formula  system  method  remark  ΔE_ads prior to reaction (< 0 when bound) [eV]  E(product) − E(separated reactants) [eV]
Si₀.₅Ge₀.₅(100)-(2×1):H (one H per dimer atom)  etch step (*GeH)(*Si)2SiF + HF(g) → (*Si)2SiF2 + *GeH2 (HF breaking the Si-Ge dimer bond), at the Si that starts bonded to F at 1.62, Si at 2.35, Si at 2.36 and Ge at 2.46 Å, whose 2.46 Å bond breaks, 1.22 nm² cell  rev-vdW-DF2//r2SCAN+rVV10  not checked against measurements; one random arrangement of the alloy  -0.35  -1.35